Formula, Symmetry, Method, ρ × λ (worst axis) [×10⁻¹⁶ Ω m²]
Zr3Au2Zn9, Immm, DFT (r2SCAN), 25.8